DFT results

1. m-hafnium oxide, (C(O) + In(Hf)) complex, charge 0, spin 1/2, on the O site with 3 Hf at a mean 2.08 Å, about C1 symmetry, nucleus: Hf with 7 O at 2.04 to 2.26 Å, 3.02 Å from the atom with the most spin: PBEsol on HSE06 geometries local spin population from Voronoi analysis 0.013 electrons